Computed values

Ir3Ru3V2 (P-6m2, #187), (0001) surface plane by r²SCAN → surface energy 2.55 J/m²
Ru4Ta4HfMg5Na2 (I4mm, #107) by r²SCAN → elongation of the equilibrium shape 1, flatness of the equilibrium shape 6.34, share of the equilibrium shape on its main form of face 77 %, mean surface energy of the equilibrium shape 0.53 J/m², formation energy of a 5 nm particle -0.132 eV per atom, sphericity of the equilibrium shape 0.55
Nb2Ta3O11BrF (P1, #1) by r2SCAN+D4 → exfoliation energy 6.3 meV/Å²
BiLi2AsS4 (P21, #4) by r2SCAN+D4 → density 4.11 g/cm³, energy above competing phases 40 meV/atom